PBE predicts that AlAg2Ir2As in P4mm has a N(E) within ~0.2 eV of E_F of 0.192 states/eV per atom.
r2SCAN predicts that MoZrC2 in P4/mmm (biaxially strained by -0.75% in the (001) plane) has a N(E) within ~0.2 eV of E_F of 0.406 states/eV per atom, a ⟨v_F⟩ of 6.547 10⁵ m/s and a mean in-plane stress σ_∥ (positive = tensile) of -5.105 GPa.
LDA gives NiCo2Fe in P4/mmm (+2% uniaxial deformation along [100], cell otherwise fixed) (remark: doubtful) a N(E) within ~0.2 eV of E_F of 1.055 states/eV per atom.
PBE gives dyscrasite (Ag3Sb) in Pmm2 (sheared by +1.5% between the [001] and [010] axes) a N(E) within ~0.2 eV of E_F of 0.292 states/eV per atom, a ⟨v_F⟩ of 9.400 10⁵ m/s, a strain energy per atom of 0.323 meV atom⁻¹ and a τ of 0.348 GPa.
AM05 gives Ni3CoGe2Si2 in Pm a N(E) within ~0.2 eV of E_F of 0.283 states/eV per atom.
PBEsol predicts that FeMnBa2O6 in P4/mmm (biaxially strained by +1% in the (001) plane) has a N(E) within ~0.2 eV of E_F of 0.306 states/eV per atom, a spin polarisation near the Fermi level of 53.22 %, a highest spin moment of any atom of 2.688 μ_B and a mean in-plane stress σ_∥ (positive = tensile) of 2.809 GPa.
LDA predicts that a freestanding sheet of TaTeSe (lattice fixed to that of MoTeSe) has a N(E) within ~0.2 eV of E_F of 0.998 states/eV per atom.
PBEsol predicts that MoTiS4 in P-6m2 (remark: doubtful) has a N(E) within ~0.2 eV of E_F of 0.192 states/eV per atom.
RPBE predicts that zinc-blende SnGe (remark: doubtful) has a N(E) within ~0.2 eV of E_F of 0.061 states/eV per atom.
PBE predicts that ZnCdSe2 in R-3m (remark: doubtful) has a N(E) within ~0.2 eV of E_F of 0.230 states/eV per atom.
PBEsol predicts that Ta2NbC3 in Immm has a N(E) within ~0.2 eV of E_F of 0.312 states/eV per atom.
r2SCAN predicts that TiZrHf2N4 in C2/m has a N(E) within ~0.2 eV of E_F of 0.361 states/eV per atom.
PBE predicts that NaCl-type hafnium monocarbide (sheared by +3.38% between the [001] and [110] axes) has a N(E) within ~0.2 eV of E_F of 0.142 states/eV per atom.
LDA predicts that NiFe2Mn in P4/mmm (+2% uniaxial deformation along [001], cell otherwise fixed) (remark: doubtful) has a N(E) within ~0.2 eV of E_F of 1.304 states/eV per atom, a ⟨v_F⟩ of 2.826 10⁵ m/s, a spin polarisation near the Fermi level of -2.01 %, a highest spin moment of any atom of 1.342 μ_B, a strain energy per atom of 4.371 meV atom⁻¹ and a σ (uniaxial, tension positive) of 6.877 GPa.
PBEsol gives WVN2 in Pmm2 a N(E) within ~0.2 eV of E_F of 0.472 states/eV per atom and a ⟨v_F⟩ of 4.023 10⁵ m/s.
PBEsol predicts that HfSi2CGe2 in P3m1 has a N(E) within ~0.2 eV of E_F of 0.149 states/eV per atom.
r2SCAN predicts that IrSrO3 in Pm-3m (lattice fixed to that of SrCoO3) has a N(E) within ~0.2 eV of E_F of 0.532 states/eV per atom.
PBEsol+SOC gives AuPt in P4/mmm (biaxially strained by +1% in the (110) plane) a N(E) within ~0.2 eV of E_F of 0.712 states/eV per atom and a ⟨v_F⟩ of 5.193 10⁵ m/s.
PBE gives SnAg2Au3 in C2/m (biaxially strained by -1% in the (001) plane) a N(E) within ~0.2 eV of E_F of 0.226 states/eV per atom.
revPBE predicts that HfWN2 in P-6m2 (-1.6% uniaxial strain along [0001]) has a N(E) within ~0.2 eV of E_F of 0.345 states/eV per atom.
PBEsol predicts that Hf2TiCN2 in Imm2 (+1.5% biaxial strain in the (001) plane) has a N(E) within ~0.2 eV of E_F of 0.318 states/eV per atom, a strain energy per atom of 8.346 meV atom⁻¹ and a mean in-plane stress σ_∥ (positive = tensile) of 8.381 GPa.
LDA predicts that SnHg2Se2Te in I4/mmm has a N(E) within ~0.2 eV of E_F of 0.297 states/eV per atom.
PBEsol predicts that a freestanding sheet of AlGaMnS4 has a N(E) within ~0.2 eV of E_F of 0.261 states/eV per atom, a spin polarisation near the Fermi level of 17.64 % and a highest spin moment of any atom of 3.845 μ_B.
PBEsol gives Ni2PdPt3Fe2 in Pmm2 (-2.4% uniaxial strain parallel to [001]) a N(E) within ~0.2 eV of E_F of 0.932 states/eV per atom, a spin polarisation near the Fermi level of -52.08 %, a highest spin moment of any atom of 3.097 μ_B, a strain energy per atom of 4.110 meV atom⁻¹ and a σ (uniaxial, tension positive) of -3.939 GPa.